First-principles data

PET-OMat-S (machine-learned potential) run on titanium vanadium chromium nitride (TiVCr2N4) (space group Pmmm) finished: bulk modulus K = 245 GPa
PBEsol run on Ca4Cu8PbGeAs6 (space group I-42m) finished: mean atomic volume = 17.7 Å³ per atom
PET-OMat-S (machine-learned potential) run on AuAgPd2In2 intermetallic (space group P3m1) finished: mean atomic volume = 18.0 Å³ per atom
PET-MAD-S 1.6 (machine-learned potential) run on Al5AsP2Sb2 (space group R3m), 29% unlike-species pairs, R3m ordering finished: mean atomic volume = 24.4 Å³ per atom
HSE06 run on delafossite CoO2Pd (space group R-3m), uniaxial strain ∥ [0001]: +1% finished: mean atomic volume = 10.2 Å³ per atom
r²SCAN+rVV10 run on ordered MnSe0.5Te0.5 (space group P3m1) (remark: not the ground state) finished: formation energy per atom = -0.67 eV per atom
LDA run on CoAu4Cu5 intermetallic (space group P3m1) finished: DOS within ~0.2 eV of EF = 0.518 states/eV per atom, spin polarization around the Fermi energy = -40.06 %, maximum site-projected spin moment = 1.821 μB
EAM (force field) run on TiAg2Al intermetallic (space group P4/mmm) (remark: doubtful: it relaxed to a cell whose proportions differ from the given one's by over 8%; without LO-TO splitting) finished: highest Γ-point phonon frequency = 243 1/cm
MS2 run on Fe3Ni5 (space group P4/mmm) finished: DOS within ~0.2 eV of EF = 0.605 states/eV per atom, spin polarization around the Fermi energy = -52.02 %, maximum site-projected spin moment = 2.808 μB
HSE06 run on Cu2C3S3 (space group P-1), at 9 GPa finished: DOS within ~0.4 eV of EF = 0.167 states/eV per atom
PET-MAD-S 1.6 (machine-learned potential) run on Ag2BGaSe4 (space group Ama2) (remark: doubtful: it relaxed to a cell whose proportions differ from the given one's by over 8%) finished: mean atomic volume = 23.4 Å³ per atom
r2SCAN run on iron copper bismuth oxide (FeCuBi2O6) (space group R3) (remark: not the ground state; doubtful) finished: maximum site-projected spin moment = 3.321 μB